When Na2Rb2STe in P4mm is calculated with PET-OMat-S (machine-learned potential), the elastic constant C44 is 9.12 GPa, the Poisson's ratio (Hill average) is 0.271, the longitudinal speed of sound in a polycrystal is 3.142 km/s, the transverse speed of sound in a polycrystal is 1.762 km/s and the elastic Debye temperature is 181.1 K.

When Cs3RbCu2P2 in Pm is calculated with DFT (r2SCAN), the energy of formation is -0.40 eV per atom.

We ran DFT (PBEsol) on tetragonal Heusler FeRh2Sb and found that its calculated band gap is 0.00 eV.

We ran HSE03 on Hf4N in Pm-3m (-2.25% uniaxial strain along [001], other dimensions held) and found that its density of states within about 0.2 eV of the Fermi level is 0.797 states/eV per atom, its energy relative to the unstrained cell is 7.207 meV/atom and its uniaxial stress, positive in tension is -5.964 GPa.

We ran hybrid DFT (HSE06) on Bi4Pt4Ti2Hf in I-42m (lattice parameters set to HfTi2Pt4Sb4 values) and found that its calculated smallest direct gap is 1.593 eV.

When La2Cu in P-3m1 is calculated with PET-OMat-S (machine-learned potential) (remark: without LO-TO splitting), the top optical phonon is 131 cm⁻¹.

When BiIn2SbS4 in P2/m is calculated with PET-OMAD-S (machine-learned potential), the shear modulus (Hill average) is 18.02 GPa, the Young's modulus (Hill average) is 48.27 GPa, the Poisson's ratio (Hill average) is 0.339, the longitudinal speed of sound in a polycrystal is 3.546 km/s, the transverse speed of sound in a polycrystal is 1.750 km/s and the elastic Debye temperature is 201.9 K.

When SrZnOTe in P63mc (-1.5% biaxial strain in the (10-10) plane) is calculated with r²SCAN+D3(BJ)-ATM, the calculated band gap is 2.51 eV.